Calculated properties

With r²SCAN, we obtain for Sr3Zn4Sn2 (C2/m) (remark: metallic, and in good metals electrons carry most of the heat) a bulk-to-shear modulus ratio of 1.43, a speed of sound (longitudinal) of 3.85 km s⁻¹, a sound velocity vT (shear mode) of 2.32 km s⁻¹, a Debye sound velocity vD of 2.56 km s⁻¹, a θ_Debye of 255 K and a κ_min of 0.53 W/(m K). Calculations on Ca2GdBiO6 (R3) with r²SCAN yield a conduction-band effective mass of 0.69 mₑ. Calculations on CaSc2Au3 intermetallic (P4/mmm) with r²SCAN yield a L* of 68, a CIELAB a* (+ red, − green) of 15, a CIELAB b* (+ yellow, − blue) of 3 and a CIELAB chroma C* of 15. Calculations on KAgSn2Cl6 (P1) with r2SCAN+rVV10 yield an average volume per atom of 27.7 Å^3/atom. With r²SCAN, we obtain for TiFe2Ni9 intermetallic (P4/mmm) a real part of the dielectric function at 633 nm of -10 and an ε″(633 nm) of 37. With r2SCAN+rVV10, we obtain for CuSbS2 (P-1) an electron effective mass at 5° from the b axis of 0.16 mₑ, an electron effective mass in a direction tilted 5 degrees from the a axis of 0.62 mₑ and an electron m* at 4° relative to the a–b plane normal of 2.1 mₑ. Calculations on CaYAgSe2S (Cmcm) with r²SCAN yield an occupied S 3p band center relative to the valence band maximum of -2.95 eV. Calculations on Y2Mg3Ga4 (Cmce) with r²SCAN yield a reflectance at a wavelength of 450 nm of 61 %, a reflectance at a wavelength of 550 nm of 62 %, a reflectance at a wavelength of 633 nm of 63 % and a reflectance at a wavelength of 650 nm of 63 %. Calculations on TiAgZnIn (P4mm) with r²SCAN yield a plasma frequency of 3.77 eV, a root-mean-square Fermi velocity of 5.63 ×10⁵ m/s, a λ × ρ0 of 20.1 ×10⁻¹⁶ Ω m², a min. plasma freq. of 3.02 eV, a maximum plasma frequency of 4.10 eV and a ρ0λ along the best axis of 16.8 ×10⁻¹⁶ Ω m². With r²SCAN, we obtain for SrAgAu2Zn intermetallic (I-4m2) a worst-axis ρ0λ of 14.9 ×10⁻¹⁶ Ω m². With r2SCAN+U+rVV10, we obtain for MnSn5Br12 (C2/m) an in-plane me* of 0.35 mₑ, a density of states effective mass for electrons of 0.91 mₑ, an electron effective density of states (Nc) at room temperature of 2.2e+19 per cm³, an energy distance to the next-lowest conduction band with the same spin orientation of 0.13 eV, an E_CBM(opposite spin) − E_CBM of 0.01 eV and a hole effective mass of 2.1 mₑ. With r2SCAN+rVV10, we obtain for Ca7SCl12 (R-3) a formation energy relative to the convex hull of 41 meV per atom, an energy of cohesion of 4.45 eV/atom and a calculated density of 2.16 g/cm^3. With r²SCAN, we obtain for Ca3YIn12 intermetallic (P4/mmm) an interband ε2 at 3 eV of 5.8 and an interband ε2 at 5 eV of 5.6. Calculations on RbVO(PO4) (P212121) with r2SCAN+U yield a hydrostatic pressure coefficient of the energy gap of 7.5 meV/GPa, a calculated bandgap volume deformation potential αV of -0.28 eV, a calculated hydrostatic deformation potential of the lowest direct gap (dE/d ln V) of -0.30 eV, a d ln M/d ln V of 0.07 and an incompressibility K of 37.5 GPa. With r2SCAN+U, we obtain for barium plutonium oxide (Ba2Pu2O7) (Imma) a mean Ba Bader volume of 24.5 Å³, a mean Pu Bader volume of 15.0 Å³ and a mean O Bader volume of 15.4 Å³. With r²SCAN, we obtain for calcium palladium gold germanide (CaPdAuGe2) (I-4m2) an interband ε2 at 3 eV of 11 and an interband ε2 at 5 eV of 6.7. Calculations on Pd6Cu5In (Cmmm) with r²SCAN yield an elastic shear modulus of 52.3 GPa, a modulus of elasticity of 142 GPa, a Poisson's ratio of 0.36, a calculated density of 10.7 g/cm^3, an incompressibility K of 167 GPa and a universal anisotropic index of 3.5. Calculations on TaMoAu (P21/m) with r²SCAN yield a Fermi-level DOS including spin-orbit effects of 0.65 per eV per atom. Calculations on neodymium yttrium indium selenide (NdY2In3Se6) (C2/m) with r2SCAN+rVV10 yield a hole effective mass perpendicular to the ab plane of 0.14 mₑ, a m*h,a of 0.36 mₑ and a hole eff. mass (b direction) of 0.36 mₑ. Calculations on Sr2ZnSbAs (Cmc21) with r2SCAN+rVV10 shifted to the HSE06 gap yield a RI at 589 nm (along a) of 4.18, a refractive index along the b axis at 589 nm of 3.66 and a refractive index at 589 nm for light polarized along c of 3.74. Calculations on YIrZn intermetallic (Pnma) with r²SCAN yield an average volume per atom of 18.8 Å^3/atom. With r²SCAN, we obtain for Li4Sr3Ge2N6 (C2/m) a principal component of the electric field gradient at the lithium site of 0.25 ×10²¹ V/m², an EFG asymmetry parameter η at the Li site of 0.21, an abs(CQ) for Li of 0.240 MHz, a Li NQR frequency ν_NQR (highest line) of 0.121 MHz, a principal component of the electric field gradient at the germanium site of 10.2 ×10²¹ V/m² and an EFG asymmetry parameter η at the Ge site of 0.94. With r²SCAN, we obtain for MgMoNi6 intermetallic (P4/mmm) an average Bader charge of Mg of 1.59 e, an average Bader charge of Mo of 0.79 e and an average Bader charge of Ni of -0.40 e. Calculations on copper tantalum germanide (Cu2TaGe) (P4/mmm) with r²SCAN yield a stiffness matrix element C11 of 279 GPa, a stiffness matrix element C12 of 156 GPa, a stiffness matrix element C13 of 124 GPa, a stiffness matrix element C33 of 240 GPa, a stiffness matrix element C44 of 87.5 GPa and a stiffness matrix element C66 of 121 GPa.